DFT results

HSE06-D3//r2SCAN+rVV10 gives SiMe3F adsorbed on amorphous SiO2 with 4.1 OH per nm² (coverage 0.69 per nm², intact) (remark: the same calculation in r2SCAN+rVV10 missed its lab check; one small patch, and a learned potential made the glass; the surface is metastable, as it has a lower form) an adsorption energy, negative when adsorption is favourable of -0.95 eV.
rev-vdW-DF2//r2SCAN+rVV10 predicts that SiCl$_{4}$ adsorption on Si(100)-2×1 with a single Cl on each atom of every dimer (intact molecule, surface coverage 0.85 nm^-2) (remark: not checked against measurements) has an adsorption energy, negative when adsorption is favourable of -0.26 eV.